First-principles data

## inverse Heusler Fe<sub>2</sub>CoGe
PBEsol results
current-weighted electron mean free path at 300 K: 11 nm
spin polarisation of the current towards the majority spin: 71 %

## boron phosphide in R-3m
r²SCAN results
1D u<sub>rms</sub>(B) at 0 K: 0.052 Å
1D u<sub>rms</sub>(P) at 0 K: 0.040 Å

## C5A3 (pentacalcium trialuminate)
r²SCAN results
strongest IR peak position: 751 cm⁻¹
integrated intensity of the strongest infrared absorption band: 2113 km/mol
IR intensity summed over all modes: 15747 km/mol
ω<sub>LO</sub>,max: 945 cm⁻¹

## Cs2LiScCl6 in R-3m, at 300 K
r2SCAN+rVV10 results
100 × F<sub>cubic</sub>/F<sub>harmonic</sub> at classical thermal displacements: 23
four-phonon percentage of the total scattering rate of heat-carrying phonons: 14
percentage contribution of tunneling to thermal conductivity: 32

## La3AgSnS7 in P63
r²SCAN results
phonon free energy at 50 K: 32 meV per atom
phonon free energy at 100 K: 28 meV per atom
phonon free energy at 200 K: 9 meV per atom
phonon free energy at 298 K: -21 meV per atom
phonon free energy at 600 K: -156 meV per atom
phonon free energy at 1000 K: -393 meV per atom

## copper tungstate in P-1, at 600 K
r²SCAN results
100 × F<sub>cubic</sub>/F<sub>harmonic</sub> at classical thermal displacements: 21
four-phonon percentage of the total scattering rate of heat-carrying phonons: 18
percentage contribution of tunneling to thermal conductivity: 14

## ZnGa<sub>2</sub>Te<sub>2</sub>Se<sub>2</sub> in P1
r2SCAN+rVV10 results
phonon cutoff frequency: 259 cm⁻¹
frequency of the uppermost LO branch as q → 0: 259 cm⁻¹
arithmetic mean of the phonon frequencies: 144 cm⁻¹
Debye temperature from the first moment of the phonon density of states: 276 K
largest gap in the vibrational density of states (VDOS): 0 cm⁻¹
zero-point energy correction: 26.7 meV per atom

## Ge3AsP2 in C2/m
r2SCAN+SOC results
remark: The undoped crystal's own electrons and holes change the coefficient by 10 μV/K or more up to 10¹⁹ per cm³ at 900 K, and the second set's often at heavier doping and lower temperature too. Those values hang on the gap, and on giving electrons and holes the same relaxation time. r2SCAN usually makes a gap too narrow. HSE06 gives these bands a gap of 1.07 eV
Seebeck coefficient at zero doping and 600 K with 1/τ(E) ∝ DOS(E): 149 μV/K
Seebeck coefficient at zero doping and 900 K with 1/τ(E) ∝ DOS(E): 201 μV/K

## BiSiTe<sub>3</sub> in P-31m
HSE06+SOC results
thermoelectric power of the undoped crystal parallel to the a axis at 300 K: -412 μV/K
thermoelectric power of the undoped crystal parallel to the a axis at 600 K: -240 μV/K
thermoelectric power of the undoped crystal parallel to the a axis at 900 K: -153 μV/K
thermoelectric power of the undoped crystal parallel to the c axis at 300 K: 258 μV/K
thermoelectric power of the undoped crystal parallel to the c axis at 600 K: 212 μV/K
thermoelectric power of the undoped crystal parallel to the c axis at 900 K: 206 μV/K

## Sn<sub>3</sub>WO<sub>6</sub> in C2/c
r2SCAN+rVV10 results
Δa/a<sub>0</sub> in percent at a ΔV/V<sub>0</sub> of 1%: 0.50
per cent change in b-axis length for a unit-cell volume change of 1 per cent: 0.11
per cent change in c-axis length for a unit-cell volume change of 1 per cent: 0.36

## LaCu3S3 in P-31m, at 300 K
r²SCAN results
κ<sub>lat</sub> (a axis): 1.6 W/m-K
lattice thermal conductivity along the b axis: 1.6 W/m-K
lattice thermal conductivity κ<sub>l</sub> in the c direction: 1.4 W/m-K

## BaCu2Si2O7 in Pnma, at 300 K
r²SCAN results
frequency below which phonons contribute 50% of κ<sub>L</sub>: 55 cm⁻¹
frequency below which phonons contribute 90% of κ<sub>L</sub>: 257 cm⁻¹

## InAlSb<sub>2</sub> in I-42d, at 300 K
r2SCAN+rVV10 results
100 × F<sub>cubic</sub>/F<sub>harmonic</sub> at classical thermal displacements: 18
four-phonon percentage of the total scattering rate of heat-carrying phonons: 15
percentage contribution of tunneling to thermal conductivity: 1

## Ba2HfZrN4 in P4mm
r²SCAN results
high-frequency relative permittivity: 6.63
ionic dielectric constant: 22.0
refraction index: 2.57
Δn: 0.037
reflectivity below the band gap: 0.194
electronic polarizability: 22.5 Å³ per formula unit

## NH<sub>4</sub>BAsO<sub>4</sub>F in Cc
r2SCAN+rVV10 results
phonon free energy at 50 K: 174 meV per atom
phonon free energy at 100 K: 173 meV per atom
phonon free energy at 200 K: 168 meV per atom
phonon free energy at 298 K: 157 meV per atom
phonon free energy at 600 K: 101 meV per atom
phonon free energy at 1000 K: -16 meV per atom

## ζ-V2O5 in C2/m, at 300 K
r²SCAN results
100 × F<sub>cubic</sub>/F<sub>harmonic</sub> at classical thermal displacements: 15
four-phonon percentage of the total scattering rate of heat-carrying phonons: 17
percentage contribution of tunneling to thermal conductivity: 11